Calculated properties

Within r2SCAN+rVV10, the reaction LaCp3 → C15H14La* + H* (by C-H scission; LaCp3 = tris(cyclopentadienyl)lanthanum) at a full inhibitor layer of (dimethylamino)trimethylsilane (bound by SiMe3(NMe2) → SiC5H14N* + ½ H2; 2.0 per nm²), less one molecule per cell, on bare W(110) surface (1.48 nm² periodic slab model) (remark: not checked against measurements; a higher saddle may lie on the way; an unconfirmed saddle) is found to have a transition-state energy referenced to the reactants at infinite separation of -2.14 eV, an energy barrier with respect to the adsorbed state of 0.43 eV and a ΔE‡ shift of the TS level by the inhibitor (inhibited − uninhibited, best site on each) of 1.35 eV. The reaction [C4H3S]* + Ru(tmm)(CO)3 → [C4H3S]Ru(tmm)(CO)2* + CO (Ru(tmm)(CO)3 = tricarbonyl(trimethylenemethane)ruthenium) at a full inhibitor layer of thiophene (bound by thiophene → C4H3S* + ½ H2; 4.7 per nm²), less one molecule per cell, on bare Cu(111) surface (1.48 nm² periodic slab model) was studied in r2SCAN+rVV10 (remark: not checked against measurements), where its reaction energy before product desorption, relative to the separated reactants equals 0.82 eV. Within rev-vdW-DF2//r2SCAN+rVV10, the reaction RuO4 → RuO3* + O* at a full inhibitor layer of 1-hexyne (bound by BuCCH → C6H9* + ½ H2; 6.3 per nm²) on bare Ru(0001) surface (1.57 nm² periodic slab model) (remark: not checked against measurements; other bonds change too) is found to have a reaction energy before product desorption, relative to the separated reactants of 0.27 eV. The reaction HfCl4 → HfCl3* + Cl* at a full inhibitor layer of butylphosphonic acid (bound by BuPO3H2 → PC4H10O3* + H*; 2.8 per nm²) on native oxide of Co metal (wurtzite CoO(0001) model, 5.7 bridging OH groups per nm²) (1.40 nm² periodic slab model) was studied in HSE06-D3(BJ)//r2SCAN+rVV10 (remark: not checked against measurements; a higher saddle may lie on the way; from a constrained structure, not a true saddle), where its transition-state energy referenced to the reactants at infinite separation equals -1.06 eV, its energy barrier with respect to the adsorbed state equals 0.53 eV and its ΔE‡ shift of the TS level by the inhibitor (inhibited − uninhibited, best site on each) equals 1.90 eV. The reaction O-H* + Ru(tmm)(CO)3 → O-Ru(CO)3(tmm·H)* (Ru(tmm)(CO)3 = tricarbonyl(trimethylenemethane)ruthenium) at a full inhibitor layer of phenylphosphonic acid (bound by PhPO3H2 + OH* → PC6H6O3* + H2O; 3.4 per nm²) on amorphous SiO2 surface with an OH density of 4.1 nm⁻² (cell footprint 1.45 nm², gas pressure set to 10 Pa) was studied in transition-state theory on HSE06-D3(BJ)//r2SCAN+rVV10 (remark: not checked against measurements; a surface atom is drawn up, over an unknown barrier; from a constrained structure, not a true saddle; one patch of a glass that a learned potential made; the slab has a lower form; with estimated vibrations), where its log10(k/s⁻¹) from the adsorbed state at 250 °C equals -35.7. The reaction CH3O3S* → CH3* + O3S* at a full inhibitor layer of methanesulfonic acid (bound by MeSO3H → CH3SO3* + ½ H2; 5.9 per nm²) on bare Mo(110) (1.54 nm² cell) was studied in transition-state theory on optB88-vdW//r2SCAN+rVV10 (remark: r2SCAN+rVV10 missed its lab check on layers' densities and losses; from a constrained structure, not a true saddle; its electronic state is in doubt; other bonds change too; the path was followed in a higher electronic state; the saddle may be that of another motion; with estimated vibrations), where its 250 °C rate constant in the forward direction, as log10(k/s⁻¹) equals 1.7. HfCl4 adsorbed on a full inhibitor layer of HCOOH (bound by HCOOH + OH* → CHO2* + H2O; 6.7 per nm²) on amorphous HfO2 surface with an OH density of 6.7 nm⁻² (cell footprint 1.19 nm², gas pressure set to 10 Pa) was studied in transition-state theory on optB88-vdW//r2SCAN+rVV10 (remark: not checked against measurements; one patch of a glass that a learned potential made; with estimated vibrations), where its log10 of the equilibrium fractional coverage of the molecular (non-dissociated) precursor state at 250 °C, ignoring its reactions equals -3.7. Within transition-state theory on HSE06-D3(BJ)//r2SCAN+rVV10, the reaction Si-H* + RuO4 → Si-(RuO4·H)* on 4H-SiC(0001), with one H on each top Si atom (0.98 nm² cell, gas at 10 Pa) (remark: r2SCAN+rVV10 missed its lab check on sticking probabilities; on the hexagonally stacked one of this polytype's two terraces; with estimated vibrations) is found to have an Arrhenius activation energy of the reaction from the adsorbed state at 250 °C of 0.40 eV, a log10(k/s⁻¹) from the adsorbed state at 250 °C of 8.2, a common logarithm of the rate coefficient for the reverse process (per second) at 250 °C of -22.9 and a log10 of the reaction probability at 250 °C of -3.9. The reaction O-H* + MoCl5 → O-MoCl4* + HCl at a full inhibitor layer of acetic acid (bound by AcOH + OH* → C2H3O2* + H2O; 4.1 per nm²), less one molecule per cell, on amorphous MoO3 surface bearing 4.1 OH groups per square nanometer, a model of the native oxide on Mo metal (cell footprint 1.46 nm², gas pressure set to 10 Pa) was studied in transition-state theory on r2SCAN+rVV10 (remark: not checked against measurements; a structure isn't fully relaxed; from a constrained structure, not a true saddle; one patch of a glass that a learned potential made; the products lie above the transition state; the reference layer relaxed to a lower form; with estimated vibrations), where its log10 of the net rate per site in s⁻¹ at 250 °C, for this reaction in the absence of competing ones equals 2.6, its log10 of the net rate per site in s⁻¹ at 400 °C, for this reaction in the absence of competing ones equals 2.4 and its log10 of the net rate per site in s⁻¹ at 550 °C, for this reaction in the absence of competing ones equals 2.2. Within ωB97M-V//r2SCAN+rVV10, the reaction Ru(dmbd)(CO)2* + H2 → RuH(CO)2(dmbd·H)* on hydroxylated monoclinic ZrO2(-111), with 4.5 bridging OH per nm², carrying the product of Ru(dmbd)(CO)3 → Ru(dmbd)(CO)2* + CO (1.33 nm² periodic slab model) (remark: not checked against measurements; an unconfirmed saddle) is found to have an energy barrier with respect to the adsorbed state of 1.48 eV and a transition-state energy referenced to the reactants at infinite separation of 1.26 eV. The reaction O-[C6H12BO2]* + MoO2Cl2 → O-MoOCl2(O[C6H12BO2])* at a full inhibitor layer of pinacolborane (bound by HBpin + H* → BC6H12O2* + H2; 2.7 per nm²), less one molecule per cell, on amorphous Al2O3 surface with an OH density of 7.2 nm⁻² (cell footprint 1.11 nm², gas pressure set to 10 Pa) was studied in transition-state theory on optB88-vdW//r2SCAN+rVV10 (remark: not checked against measurements; one patch of a glass that a learned potential made; the product can fall back, so it assumes a further step that takes 1 s; the slab has a lower form; with estimated vibrations), where its log10 of the net rate per site in s⁻¹ at 250 °C, for this reaction in the absence of competing ones equals -11.3, its log10 of the net rate per site in s⁻¹ at 400 °C, for this reaction in the absence of competing ones equals -11.9 and its log10 of the net rate per site in s⁻¹ at 550 °C, for this reaction in the absence of competing ones equals -12.4. The reaction LaCp3 → C15H14La* + H* (by C-H scission, on the surface's metal atoms; LaCp3 = tris(cyclopentadienyl)lanthanum) at a full inhibitor layer of aniline (bound by aniline → C6H6N* + ½ H2; 4.5 per nm²) on clean TiN(100) surface (cell footprint 1.78 nm², gas pressure set to 10 Pa) was studied in transition-state theory on optB88-vdW//r2SCAN+rVV10 (remark: not checked against measurements; its electronic state is in doubt; other bonds change too; with estimated vibrations), where its Arrhenius activation energy of the reaction from the adsorbed state at 250 °C equals 2.89 eV and its log10(k/s⁻¹) from the adsorbed state at 250 °C equals -15.2.